{"formula": "gaseous WBr6", "case": "name: tungsten hexabromide", "xc": "ωB97M-V//ωB97X-D3(BJ)", "remark": "not checked against measurements; unsure, as CCSD(T) disagrees", "VEA [eV]": 4.40, "VDE of the anion [eV]": 4.63}
{"formula": "CH3CH2OH* dissociation to CH3CH2O* and H* on the Rh(111) surface with 1.9 preadsorbed EtCp ligands per nm²", "case": "supercell area of 1.57 nm²", "xc": "rev-vdW-DF2", "remark": "this method missed its lab check on clean surfaces' barriers; any barrier to entering the layer is left out", "TS energy vs. gas-phase reactant [eV]": 0.05}
{"formula": "interstitial H in amorphous In-La oxide (In:La = 5:1)", "case": "mean over sites", "xc": "HISS", "remark": "a learned potential made the glass; not checked against measurements", "Ea,min (single proton hop to another O, q = +1) [eV]": 0.70, "min. hopping barrier (single hop), H moving among metals, charge state -1 [eV]": 0.60}
{"formula": "gaseous SiCl3(OPh)", "case": "name: trichloro(phenoxy)silane", "xc": "G0W0@ωB97X-D3(BJ)//ωB97X-D3(BJ)", "remark": "not checked against measurements", "electron binding energy of occupied level 21, numbered downward from the highest with degenerate levels taken together [eV]": 20.2, "electron binding energy of occupied level 22, numbered downward from the highest with degenerate levels taken together [eV]": 20.3, "electron binding energy of occupied level 23, numbered downward from the highest with degenerate levels taken together [eV]": 23.8, "electron binding energy of occupied level 24, numbered downward from the highest with degenerate levels taken together [eV]": 25.6, "electron binding energy of occupied level 25, numbered downward from the highest with degenerate levels taken together [eV]": 26.6, "electron binding energy of occupied level 26, numbered downward from the highest with degenerate levels taken together [eV]": 26.7}
{"formula": "one O atom on free-standing graphene with a two-atom vacancy", "xc": "HSE06-D3(BJ) on r2SCAN+rVV10 geometries", "remark": "barely checked against measurements", "Eb (most stable site, vs. free atom, positive when bound) [eV]": 7.22, "formation energy at the deepest site with ½ O2 as reference [eV]": -4.54, "energy relative to an adatom on the pristine sheet, at its deepest site [eV]": -5.62}
{"formula": "Ga3AlP4", "sg": "P-43m", "case": "C replacing Ga (C_Ga), chemically ordered alloy", "xc": "DD-RSH-CAM", "d_min(C–P), q = +1 [Å]": 1.97, "C dopant offset from the lattice site at q = +1 [Å]": 0.02, "d_min(C–P), q = -1 [Å]": 1.82, "C dopant offset from the lattice site at q = -1 [Å]": 0.80}
{"formula": "a-InZnO (In:Zn = 2:1)", "case": "O atom (bonded to 3 In and 1 Zn; 2.73 Å from the defect) at an O vacancy holding one H (charge -1; as H on metal; the missing O was bonded to 3 In; nearest metals In at 1.9 Å, In at 2.0 Å, In at 2.7 Å, Zn at 3.0 Å and Zn at 3.1 Å)", "xc": "r²SCAN", "remark": "such values missed their lab check; a learned potential made the glass; it may ionize in a larger cell; metals trap two of the electrons, and in HSE06 such forms are almost never as stable as charge +1", "¹⁷O NMR quadrupolar coupling parameter C_Q [MHz]": 4.40, "quadrupolar asymmetry": 0.30}
{"formula": "a-InGaO (In:Ga = 2:1)", "case": "O atom (of those within 4 Å) whose 1s level changes most at an O vacancy holding one H (charge -1; with two electrons trapped on metals)", "xc": "HSE06 on r2SCAN geometries", "remark": "such values missed their lab check; a learned potential made the glass; most sites may ionize in a larger cell; some sites aren't minima in HSE06; some sites include a lasting rearrangement of the glass; most sites are probably less stable than at charge +1", "mean absolute nuclear quadrupole coupling constant C_Q of oxygen-17 across the 5 sites bonded to 3 indium and 1 gallium neighbours [MHz]": 2.79, "mean absolute nuclear quadrupole coupling constant C_Q of oxygen-17 across the 5 sites bonded to 1 indium and 2 gallium neighbours [MHz]": 5.34}